First-principles data

With transition-state theory with Eckart tunneling on r2SCAN-D4//ωB97X-D3(BJ), we obtain for the ligand-exchange pathway from Ir(CH₂CHCH₂)(CO)₃ + SiH₂Cl₂ to IrCl(CO)₃ + SiH₂ClCH₂CHCH₂ in the gas phase (remark: not checked against measurements; part of the path wasn't followed, so the barrier may be higher) a common logarithm of the high-pressure limiting rate coefficient in cm³ molecule⁻¹ s⁻¹ at 100 °C of -31.8, a common logarithm of the high-pressure limiting rate coefficient in cm³ molecule⁻¹ s⁻¹ at 200 °C of -28.3, a common logarithm of the high-pressure limiting rate coefficient in cm³ molecule⁻¹ s⁻¹ at 300 °C of -26.0 and a common logarithm of the high-pressure limiting rate coefficient in cm³ molecule⁻¹ s⁻¹ at 400 °C of -24.4.

Calculations on the gas-phase reaction Mo(CO)5 + SiH3OH → MoH(OSiH3)(CO)5 (second reactant: a molecular model of a lone silanol, in its smallest model; surface modeled: silica) with transition-state theory with Eckart tunneling on ωB97M-V//ωB97X-D3(BJ) (remark: not checked against measurements) yield a common logarithm of the high-pressure limiting rate coefficient in cm³ molecule⁻¹ s⁻¹ at 100 °C of -25.3, a common logarithm of the high-pressure limiting rate coefficient in cm³ molecule⁻¹ s⁻¹ at 200 °C of -23.1, a common logarithm of the high-pressure limiting rate coefficient in cm³ molecule⁻¹ s⁻¹ at 300 °C of -21.5 and a common logarithm of the high-pressure limiting rate coefficient in cm³ molecule⁻¹ s⁻¹ at 400 °C of -20.4.

Calculations on the silyl-transfer reaction Ga(C₂H₅)₃ + SiH₄ → Ga(C₂H₅)₂(SiH₃) + C₂H₆ in the gas phase with transition-state theory with Eckart tunneling on PBE0-D3(BJ)//ωB97X-D3(BJ) (remark: not checked against measurements) yield a common logarithm of the high-pressure limiting rate coefficient in cm³ molecule⁻¹ s⁻¹ at 100 °C of -28.2, a common logarithm of the high-pressure limiting rate coefficient in cm³ molecule⁻¹ s⁻¹ at 200 °C of -25.1, a common logarithm of the high-pressure limiting rate coefficient in cm³ molecule⁻¹ s⁻¹ at 300 °C of -22.9 and a common logarithm of the high-pressure limiting rate coefficient in cm³ molecule⁻¹ s⁻¹ at 400 °C of -21.4.

With transition-state theory with Eckart tunneling on PBE0-D3(BJ)//ωB97X-D3(BJ), we obtain for the gas-phase oxidative addition of CH₃CH₂I to Ru(CO)₄ to form Ru(C₂H₅)I(CO)₄ (remark: the same calculation in ωB97M-V missed its lab check on rates; may be far slower at low pressure; backside and radical paths weren't searched) a common logarithm of the high-pressure limiting rate coefficient in cm³ molecule⁻¹ s⁻¹ at 100 °C of -22.4, a common logarithm of the high-pressure limiting rate coefficient in cm³ molecule⁻¹ s⁻¹ at 200 °C of -20.9, a common logarithm of the high-pressure limiting rate coefficient in cm³ molecule⁻¹ s⁻¹ at 300 °C of -19.9 and a common logarithm of the high-pressure limiting rate coefficient in cm³ molecule⁻¹ s⁻¹ at 400 °C of -19.2.

With transition-state theory with Eckart tunneling on PBE0-D3(BJ)//ωB97X-D3(BJ), we obtain for the gas-phase oxidative addition Ru(C2H5)Cp(CO) + CH3OH → RuH(C2H5)(CH3O)Cp(CO) (remark: the same calculation in ωB97M-V missed its lab check on rates; may be far slower at low pressure) a common logarithm of the high-pressure limiting rate coefficient in cm³ molecule⁻¹ s⁻¹ at 100 °C of -27.6, a common logarithm of the high-pressure limiting rate coefficient in cm³ molecule⁻¹ s⁻¹ at 200 °C of -24.9, a common logarithm of the high-pressure limiting rate coefficient in cm³ molecule⁻¹ s⁻¹ at 300 °C of -23.1 and a common logarithm of the high-pressure limiting rate coefficient in cm³ molecule⁻¹ s⁻¹ at 400 °C of -21.8.

With transition-state theory with Eckart tunneling on ωB97M-V//ωB97X-D3(BJ), we obtain for the gas-phase formation of Ga(CH₃)₂Cl and CH₄ from Ga(CH₃)₃ and HCl by protonolysis (remark: this method missed its lab check on rates) a common logarithm of the high-pressure limiting rate coefficient in cm³ molecule⁻¹ s⁻¹ at 100 °C of -15.9, a common logarithm of the high-pressure limiting rate coefficient in cm³ molecule⁻¹ s⁻¹ at 200 °C of -15.3, a common logarithm of the high-pressure limiting rate coefficient in cm³ molecule⁻¹ s⁻¹ at 300 °C of -14.8 and a common logarithm of the high-pressure limiting rate coefficient in cm³ molecule⁻¹ s⁻¹ at 400 °C of -14.5.

With transition-state theory with Eckart tunneling on ωB97M-V//ωB97X-D3(BJ), we obtain for the gas-phase reaction Mo(CO)5 + Si(NH2)(OSiH3)3 → MoH(NHSi(OSiH3)3)(CO)5 (second reactant: a molecular model of an amino group on oxide; surface modeled: silicon oxynitride) (remark: not checked against measurements; the pair has a much lower bound form, so the molecule may stay on the site instead) a common logarithm of the high-pressure limiting rate coefficient in cm³ molecule⁻¹ s⁻¹ at 100 °C of -26.5, a common logarithm of the high-pressure limiting rate coefficient in cm³ molecule⁻¹ s⁻¹ at 200 °C of -24.4, a common logarithm of the high-pressure limiting rate coefficient in cm³ molecule⁻¹ s⁻¹ at 300 °C of -23.0 and a common logarithm of the high-pressure limiting rate coefficient in cm³ molecule⁻¹ s⁻¹ at 400 °C of -22.0.

Calculations on the gas-phase oxidative addition of HCl to IrCl(CO)₃ to form IrHCl₂(CO)₃ with transition-state theory with Eckart tunneling on CCSD(T)//ωB97X-D3(BJ) (remark: the same calculation in ωB97M-V missed its lab check on rates; may be far slower at low pressure; its basis overbinds saddles with such heavy atoms, so the barrier is probably too low) yield a common logarithm of the high-pressure limiting rate coefficient in cm³ molecule⁻¹ s⁻¹ at 100 °C of -25.7, a common logarithm of the high-pressure limiting rate coefficient in cm³ molecule⁻¹ s⁻¹ at 200 °C of -23.1, a common logarithm of the high-pressure limiting rate coefficient in cm³ molecule⁻¹ s⁻¹ at 300 °C of -21.4 and a common logarithm of the high-pressure limiting rate coefficient in cm³ molecule⁻¹ s⁻¹ at 400 °C of -20.1.

With transition-state theory with Eckart tunneling on PW6B95-D3(BJ)//ωB97X-D3(BJ), we obtain for the gas-phase silylation Sc(MeCp)3 + SiH4 → Sc(MeCp)2(SiH3) + MeCpH (MeCpH: 1-methylcyclopentadiene) (remark: not checked against measurements) a common logarithm of the high-pressure limiting rate coefficient in cm³ molecule⁻¹ s⁻¹ at 100 °C of -27.2, a common logarithm of the high-pressure limiting rate coefficient in cm³ molecule⁻¹ s⁻¹ at 200 °C of -24.3, a common logarithm of the high-pressure limiting rate coefficient in cm³ molecule⁻¹ s⁻¹ at 300 °C of -22.4 and a common logarithm of the high-pressure limiting rate coefficient in cm³ molecule⁻¹ s⁻¹ at 400 °C of -21.0.

With transition-state theory with Eckart tunneling on PW6B95-D3(BJ)//ωB97X-D3(BJ), we obtain for the silyl-transfer reaction GaF₃ + SiH₂Cl₂ → Ga(SiHCl₂)F₂ + HF in the gas phase (remark: not checked against measurements) a common logarithm of the high-pressure limiting rate coefficient in cm³ molecule⁻¹ s⁻¹ at 100 °C of -32.0, a common logarithm of the high-pressure limiting rate coefficient in cm³ molecule⁻¹ s⁻¹ at 200 °C of -28.3, a common logarithm of the high-pressure limiting rate coefficient in cm³ molecule⁻¹ s⁻¹ at 300 °C of -25.8 and a common logarithm of the high-pressure limiting rate coefficient in cm³ molecule⁻¹ s⁻¹ at 400 °C of -24.0.

Calculations on the silyl-transfer reaction RhCl(CO)₂ + SiH₂Cl₂ → Rh(SiHCl₂)(CO)₂ + HCl in the gas phase with transition-state theory with Eckart tunneling on PW6B95-D3(BJ)//ωB97X-D3(BJ) (remark: not checked against measurements; a lower saddle may exist) yield a common logarithm of the high-pressure limiting rate coefficient in cm³ molecule⁻¹ s⁻¹ at 100 °C of -15.4, a common logarithm of the high-pressure limiting rate coefficient in cm³ molecule⁻¹ s⁻¹ at 200 °C of -15.2, a common logarithm of the high-pressure limiting rate coefficient in cm³ molecule⁻¹ s⁻¹ at 300 °C of -15.1 and a common logarithm of the high-pressure limiting rate coefficient in cm³ molecule⁻¹ s⁻¹ at 400 °C of -15.0.

Calculations on the gas-phase insertion GeH4 + GeH2 → GeH3GeH3 with transition-state theory with Eckart tunneling on PW6B95-D3(BJ)//ωB97X-D3(BJ) (remark: the same calculation in ωB97M-V missed its lab check on rates; part of the path wasn't followed, so the barrier may be higher; overstated, as the saddle lies below the reactants; may be far slower at low pressure) yield a common logarithm of the high-pressure limiting rate coefficient in cm³ molecule⁻¹ s⁻¹ at 100 °C of -9.5, a common logarithm of the high-pressure limiting rate coefficient in cm³ molecule⁻¹ s⁻¹ at 200 °C of -9.6, a common logarithm of the high-pressure limiting rate coefficient in cm³ molecule⁻¹ s⁻¹ at 300 °C of -9.8 and a common logarithm of the high-pressure limiting rate coefficient in cm³ molecule⁻¹ s⁻¹ at 400 °C of -10.1.

Calculations on the gas-phase silylation Ru(C2H5)Cp(CO)2 + SiH4 → Ru(C2H5)(SiH3)(CO)2 + CpH with transition-state theory with Eckart tunneling on r2SCAN-D4//ωB97X-D3(BJ) (remark: not checked against measurements) yield a common logarithm of the high-pressure limiting rate coefficient in cm³ molecule⁻¹ s⁻¹ at 100 °C of -37.3, a common logarithm of the high-pressure limiting rate coefficient in cm³ molecule⁻¹ s⁻¹ at 200 °C of -32.3, a common logarithm of the high-pressure limiting rate coefficient in cm³ molecule⁻¹ s⁻¹ at 300 °C of -29.0 and a common logarithm of the high-pressure limiting rate coefficient in cm³ molecule⁻¹ s⁻¹ at 400 °C of -26.6.

With transition-state theory with Eckart tunneling on r2SCAN-D4//ωB97X-D3(BJ), we obtain for the gas-phase silylation Ta((CH3)3CN)(N(CH3)2)3 + Si2H6 → Ta((CH3)3CN)(N(CH3)2)2(SiH3) + SiH3N(CH3)2 (remark: not checked against measurements) a common logarithm of the high-pressure limiting rate coefficient in cm³ molecule⁻¹ s⁻¹ at 100 °C of -24.6, a common logarithm of the high-pressure limiting rate coefficient in cm³ molecule⁻¹ s⁻¹ at 200 °C of -22.8, a common logarithm of the high-pressure limiting rate coefficient in cm³ molecule⁻¹ s⁻¹ at 300 °C of -21.6 and a common logarithm of the high-pressure limiting rate coefficient in cm³ molecule⁻¹ s⁻¹ at 400 °C of -20.7.

With transition-state theory with Eckart tunneling on PBE0-D3(BJ)//ωB97X-D3(BJ), we obtain for the gas-phase abstraction Rh(EtCp)(chd) + H → Rh(cyclo[C(CH2CH2)CHCHCHCH])(chd) + H2 (chd: 1,3-cyclohexadiene) (remark: not checked against measurements; the pair may be trapped as a complex) a common logarithm of the high-pressure limiting rate coefficient in cm³ molecule⁻¹ s⁻¹ at 100 °C of -14.5, a common logarithm of the high-pressure limiting rate coefficient in cm³ molecule⁻¹ s⁻¹ at 200 °C of -13.8, a common logarithm of the high-pressure limiting rate coefficient in cm³ molecule⁻¹ s⁻¹ at 300 °C of -13.2 and a common logarithm of the high-pressure limiting rate coefficient in cm³ molecule⁻¹ s⁻¹ at 400 °C of -12.9.

Calculations on the gas-phase formation of SiH₂IOCHO and HI from SiH₂I₂ and HCOOH by protonolysis with transition-state theory with Eckart tunneling on ωB97M-V//ωB97X-D3(BJ) (remark: this method missed its lab check on rates) yield a common logarithm of the high-pressure limiting rate coefficient in cm³ molecule⁻¹ s⁻¹ at 100 °C of -24.1, a common logarithm of the high-pressure limiting rate coefficient in cm³ molecule⁻¹ s⁻¹ at 200 °C of -22.1, a common logarithm of the high-pressure limiting rate coefficient in cm³ molecule⁻¹ s⁻¹ at 300 °C of -20.8 and a common logarithm of the high-pressure limiting rate coefficient in cm³ molecule⁻¹ s⁻¹ at 400 °C of -19.8.

Calculations on the gas-phase formation of Si(CH₃)₃(OCH₃) and H₂ from SiH(CH₃)₃ and CH₃OH by protonolysis with transition-state theory with Eckart tunneling on PW6B95-D3(BJ)//ωB97X-D3(BJ) (remark: the same calculation in ωB97M-V missed its lab check on rates) yield a common logarithm of the high-pressure limiting rate coefficient in cm³ molecule⁻¹ s⁻¹ at 100 °C of -34.0, a common logarithm of the high-pressure limiting rate coefficient in cm³ molecule⁻¹ s⁻¹ at 200 °C of -29.9, a common logarithm of the high-pressure limiting rate coefficient in cm³ molecule⁻¹ s⁻¹ at 300 °C of -27.1 and a common logarithm of the high-pressure limiting rate coefficient in cm³ molecule⁻¹ s⁻¹ at 400 °C of -25.1.

With transition-state theory with Eckart tunneling on PBE0-D3(BJ)//ωB97X-D3(BJ), we obtain for the gas-phase reaction Si(CH3)3(N(CH3)2) + cyclo[OSiH2OSiH2OSiH2OSiH2] → Si(CH3)3(OSiH2OSiH2OSiH2OSiH2N(CH3)2) (second reactant: a molecular model of a siloxane ring of four Si; surface modeled: silica) (remark: not checked against measurements) a common logarithm of the high-pressure limiting rate coefficient in cm³ molecule⁻¹ s⁻¹ at 100 °C of -31.7, a common logarithm of the high-pressure limiting rate coefficient in cm³ molecule⁻¹ s⁻¹ at 200 °C of -28.7, a common logarithm of the high-pressure limiting rate coefficient in cm³ molecule⁻¹ s⁻¹ at 300 °C of -26.8 and a common logarithm of the high-pressure limiting rate coefficient in cm³ molecule⁻¹ s⁻¹ at 400 °C of -25.3.

With transition-state theory with Eckart tunneling on r2SCAN-D4//ωB97X-D3(BJ), we obtain for WCl₅ + SiH₃N(CH₃)₂ → W(N(CH₃)₂)Cl₄ + SiH₃Cl (ligand exchange, gas phase) (remark: not checked against measurements; overstated, as the saddle lies below the reactants; strong spin-orbit coupling is left out) a common logarithm of the high-pressure limiting rate coefficient in cm³ molecule⁻¹ s⁻¹ at 100 °C of -17.6, a common logarithm of the high-pressure limiting rate coefficient in cm³ molecule⁻¹ s⁻¹ at 200 °C of -17.3, a common logarithm of the high-pressure limiting rate coefficient in cm³ molecule⁻¹ s⁻¹ at 300 °C of -17.1 and a common logarithm of the high-pressure limiting rate coefficient in cm³ molecule⁻¹ s⁻¹ at 400 °C of -16.9.

With transition-state theory with Eckart tunneling on ωB97M-V//ωB97X-D3(BJ), we obtain for the gas-phase reaction H2O + cyclo[NHSiH2NHSiH2] → NH2SiH2NHSiH2OH (second reactant: a molecular model of a silazane ring of two Si; surface modeled: silicon nitride) (remark: not checked against measurements; a structure keeps a stray imaginary mode) a common logarithm of the high-pressure limiting rate coefficient in cm³ molecule⁻¹ s⁻¹ at 100 °C of -21.4, a common logarithm of the high-pressure limiting rate coefficient in cm³ molecule⁻¹ s⁻¹ at 200 °C of -19.8, a common logarithm of the high-pressure limiting rate coefficient in cm³ molecule⁻¹ s⁻¹ at 300 °C of -18.6 and a common logarithm of the high-pressure limiting rate coefficient in cm³ molecule⁻¹ s⁻¹ at 400 °C of -17.8.

Calculations on the silyl-transfer reaction TaF₅ + Si₂H₆ → Ta(SiH₃)F₄ + SiH₃F in the gas phase with transition-state theory with Eckart tunneling on PBE0-D3(BJ)//ωB97X-D3(BJ) (remark: not checked against measurements) yield a common logarithm of the high-pressure limiting rate coefficient in cm³ molecule⁻¹ s⁻¹ at 100 °C of -29.1, a common logarithm of the high-pressure limiting rate coefficient in cm³ molecule⁻¹ s⁻¹ at 200 °C of -26.0, a common logarithm of the high-pressure limiting rate coefficient in cm³ molecule⁻¹ s⁻¹ at 300 °C of -24.0 and a common logarithm of the high-pressure limiting rate coefficient in cm³ molecule⁻¹ s⁻¹ at 400 °C of -22.5.

Calculations on the gas-phase reaction Ru(C2H5)Cp(CO)2 + SiH(NH2)3 → RuH(C2H5)(CO)2 + Si(NH2)3(cyclo[CHCHCHCHCH]) (second reactant: a molecular model of a hydride on nitride; surface modeled: silicon nitride) with transition-state theory with Eckart tunneling on PW6B95-D3(BJ)//ωB97X-D3(BJ) (remark: not checked against measurements; another of the model's groups binds in the highest saddle, which may lie too low) yield a common logarithm of the high-pressure limiting rate coefficient in cm³ molecule⁻¹ s⁻¹ at 100 °C of -38.6, a common logarithm of the high-pressure limiting rate coefficient in cm³ molecule⁻¹ s⁻¹ at 200 °C of -34.0, a common logarithm of the high-pressure limiting rate coefficient in cm³ molecule⁻¹ s⁻¹ at 300 °C of -31.0 and a common logarithm of the high-pressure limiting rate coefficient in cm³ molecule⁻¹ s⁻¹ at 400 °C of -28.9.

Calculations on the silyl-transfer reaction TaCl₅ + SiH₂Cl₂ → Ta(SiHCl₂)Cl₄ + HCl in the gas phase with transition-state theory with Eckart tunneling on PBE0-D3(BJ)//ωB97X-D3(BJ) (remark: not checked against measurements) yield a common logarithm of the high-pressure limiting rate coefficient in cm³ molecule⁻¹ s⁻¹ at 100 °C of -33.0, a common logarithm of the high-pressure limiting rate coefficient in cm³ molecule⁻¹ s⁻¹ at 200 °C of -29.1, a common logarithm of the high-pressure limiting rate coefficient in cm³ molecule⁻¹ s⁻¹ at 300 °C of -26.5 and a common logarithm of the high-pressure limiting rate coefficient in cm³ molecule⁻¹ s⁻¹ at 400 °C of -24.6.

With transition-state theory with Eckart tunneling on r2SCAN-D4//ωB97X-D3(BJ), we obtain for the gas-phase reaction Si(OCH3)3(CH2CH2CH3) + Si(OH)3(Si(OH)3) → Si(OCH3)2(Si(OH)3)(CH2CH2CH3) + Si(OH)3(OCH3) (second reactant: a molecular model of an oxygen vacancy, which is an Si-Si bond; surface modeled: silica) (remark: not checked against measurements) a common logarithm of the high-pressure limiting rate coefficient in cm³ molecule⁻¹ s⁻¹ at 100 °C of -35.8, a common logarithm of the high-pressure limiting rate coefficient in cm³ molecule⁻¹ s⁻¹ at 200 °C of -32.2, a common logarithm of the high-pressure limiting rate coefficient in cm³ molecule⁻¹ s⁻¹ at 300 °C of -29.8 and a common logarithm of the high-pressure limiting rate coefficient in cm³ molecule⁻¹ s⁻¹ at 400 °C of -28.1.

Calculations on the silyl-transfer reaction MoO₂F₂ + Si₂H₆ → MoO₂(SiH₃)F + SiH₃F in the gas phase with transition-state theory with Eckart tunneling on PW6B95-D3(BJ)//ωB97X-D3(BJ) (remark: not checked against measurements) yield a common logarithm of the high-pressure limiting rate coefficient in cm³ molecule⁻¹ s⁻¹ at 100 °C of -30.6, a common logarithm of the high-pressure limiting rate coefficient in cm³ molecule⁻¹ s⁻¹ at 200 °C of -27.2, a common logarithm of the high-pressure limiting rate coefficient in cm³ molecule⁻¹ s⁻¹ at 300 °C of -25.0 and a common logarithm of the high-pressure limiting rate coefficient in cm³ molecule⁻¹ s⁻¹ at 400 °C of -23.4.

Calculations on the gas-phase protolysis Pt(CH3)3Cp + CH3OH → Pt(CH3O)(CH3)2Cp + CH4 with transition-state theory with Eckart tunneling on ωB97M-V//ωB97X-D3(BJ) (remark: this method missed its lab check on rates) yield a common logarithm of the high-pressure limiting rate coefficient in cm³ molecule⁻¹ s⁻¹ at 100 °C of -40.5, a common logarithm of the high-pressure limiting rate coefficient in cm³ molecule⁻¹ s⁻¹ at 200 °C of -35.2, a common logarithm of the high-pressure limiting rate coefficient in cm³ molecule⁻¹ s⁻¹ at 300 °C of -31.6 and a common logarithm of the high-pressure limiting rate coefficient in cm³ molecule⁻¹ s⁻¹ at 400 °C of -29.1.

With transition-state theory with Eckart tunneling on ωB97M-V//ωB97X-D3(BJ), we obtain for the homogeneous gas reaction WO₂Cl₂ + HCl → WO(OH)Cl₃ (addition route) (remark: not checked against measurements; part of the path wasn't followed, so the barrier may be higher; may be far slower at low pressure) a common logarithm of the high-pressure limiting rate coefficient in cm³ molecule⁻¹ s⁻¹ at 100 °C of -18.8, a common logarithm of the high-pressure limiting rate coefficient in cm³ molecule⁻¹ s⁻¹ at 200 °C of -17.7, a common logarithm of the high-pressure limiting rate coefficient in cm³ molecule⁻¹ s⁻¹ at 300 °C of -17.0 and a common logarithm of the high-pressure limiting rate coefficient in cm³ molecule⁻¹ s⁻¹ at 400 °C of -16.4.

With transition-state theory with Eckart tunneling on r2SCAN-D4//ωB97X-D3(BJ), we obtain for the gas-phase reaction SiCl(CH3)3 + HOSiH2OSiH2OH → Si(CH3)3(OSiH2OSiH2OH) + HCl (second reactant: a molecular model of a pair of neighbouring silanols; surface modeled: silica) (remark: not checked against measurements; a proton relay through the neighboring OH wasn't searched, and can be far lower) a common logarithm of the high-pressure limiting rate coefficient in cm³ molecule⁻¹ s⁻¹ at 100 °C of -28.3, a common logarithm of the high-pressure limiting rate coefficient in cm³ molecule⁻¹ s⁻¹ at 200 °C of -25.9, a common logarithm of the high-pressure limiting rate coefficient in cm³ molecule⁻¹ s⁻¹ at 300 °C of -24.2 and a common logarithm of the high-pressure limiting rate coefficient in cm³ molecule⁻¹ s⁻¹ at 400 °C of -23.0.

With transition-state theory with Eckart tunneling on ωB97M-V//ωB97X-D3(BJ), we obtain for the gas-phase protolysis Pt(CH2CHCH2)2 + N2H4 → Pt(CH2CHCH2)(NH2NH) + CH3CHCH2 (remark: this method missed its lab check on rates) a common logarithm of the high-pressure limiting rate coefficient in cm³ molecule⁻¹ s⁻¹ at 100 °C of -23.1, a common logarithm of the high-pressure limiting rate coefficient in cm³ molecule⁻¹ s⁻¹ at 200 °C of -21.3, a common logarithm of the high-pressure limiting rate coefficient in cm³ molecule⁻¹ s⁻¹ at 300 °C of -20.0 and a common logarithm of the high-pressure limiting rate coefficient in cm³ molecule⁻¹ s⁻¹ at 400 °C of -19.1.

With transition-state theory with Eckart tunneling on ωB97M-V//ωB97X-D3(BJ), we obtain for the gas-phase ligand exchange Ti(N(CH3)2)3Cp + BH3 → TiH(N(CH3)2)2Cp + BH2N(CH3)2 (remark: not checked against measurements; in ωB97M-V at 300 °C it's limited by collisions, so only an upper bound; overstated, as the saddle lies below the reactants) a common logarithm of the high-pressure limiting rate coefficient in cm³ molecule⁻¹ s⁻¹ at 100 °C of -9.2, a common logarithm of the high-pressure limiting rate coefficient in cm³ molecule⁻¹ s⁻¹ at 200 °C of -9.2, a common logarithm of the high-pressure limiting rate coefficient in cm³ molecule⁻¹ s⁻¹ at 300 °C of -9.1 and a common logarithm of the high-pressure limiting rate coefficient in cm³ molecule⁻¹ s⁻¹ at 400 °C of -9.1.

Calculations on the gas-phase reaction HfI4 + cyclo[CH2SiH2CH2SiH2] → Hf(CH2SiH2CH2SiH2I)I3 (second reactant: a molecular model of a carbosilane ring of two Si; surface modeled: a low-k organosilicate) with transition-state theory with Eckart tunneling on ωB97M-V//ωB97X-D3(BJ) (remark: not checked against measurements; another of the model's groups binds in the highest saddle, which may lie too low) yield a common logarithm of the high-pressure limiting rate coefficient in cm³ molecule⁻¹ s⁻¹ at 100 °C of -28.4, a common logarithm of the high-pressure limiting rate coefficient in cm³ molecule⁻¹ s⁻¹ at 200 °C of -25.6, a common logarithm of the high-pressure limiting rate coefficient in cm³ molecule⁻¹ s⁻¹ at 300 °C of -23.7 and a common logarithm of the high-pressure limiting rate coefficient in cm³ molecule⁻¹ s⁻¹ at 400 °C of -22.4.

With transition-state theory with Eckart tunneling on PBE0-D3(BJ)//ωB97X-D3(BJ), we obtain for the gas-phase reaction HfCp2Cl2 + B(OH)(OSiH3)2 → Hf(OB(OSiH3)2)Cp2Cl + HCl (second reactant: a molecular model of boron's hydroxyl; surface modeled: silica) (remark: not checked against measurements) a common logarithm of the high-pressure limiting rate coefficient in cm³ molecule⁻¹ s⁻¹ at 100 °C of -20.2, a common logarithm of the high-pressure limiting rate coefficient in cm³ molecule⁻¹ s⁻¹ at 200 °C of -19.5, a common logarithm of the high-pressure limiting rate coefficient in cm³ molecule⁻¹ s⁻¹ at 300 °C of -19.1 and a common logarithm of the high-pressure limiting rate coefficient in cm³ molecule⁻¹ s⁻¹ at 400 °C of -18.7.